Calculations on C52H62Si2 (P-1) (at 3 GPa) with r²SCAN+D3(BJ) (remark: without LO-TO splitting) yield a highest-frequency Γ mode without LO–TO splitting of 3277 1/cm.

With PET-OMat-S (machine-learned potential), we obtain for Hf4Fe4Co2Rh2AlIn3 (Fmm2) (remark: without LO-TO splitting) a highest-frequency Γ mode without LO–TO splitting of 303 1/cm.

With PET-MAD-S 1.6 (machine-learned potential), we obtain for Ta₃Ru₃AgAl (Pmm2) (remark: without LO-TO splitting) a highest-frequency Γ mode without LO–TO splitting of 337 1/cm.

Calculations on Pb₄Sb₂S (I4/mmm) with PET-MAD-S 1.6 (machine-learned potential) (remark: without LO-TO splitting) yield a highest-frequency Γ mode without LO–TO splitting of 216 1/cm.

With DFT-r2SCAN, we obtain for orthorhombic potassium aluminate (remark: without LO-TO splitting) a highest-frequency Γ mode without LO–TO splitting of 925 1/cm.

Calculations on Ti5BSn3 (P63/mcm) with SevenNet-0 (machine-learned potential) (remark: without LO-TO splitting) yield a highest-frequency Γ mode without LO–TO splitting of 429 1/cm.

Calculations on ZrPd5Ga (P4/mmm) with PET-OMat-S (machine-learned potential) (remark: without LO-TO splitting) yield a highest-frequency Γ mode without LO–TO splitting of 237 1/cm.

Calculations on ScAl₆GaP₈ (P3m1) with DFT-PBEsol (remark: without LO-TO splitting) yield a highest-frequency Γ mode without LO–TO splitting of 467 1/cm.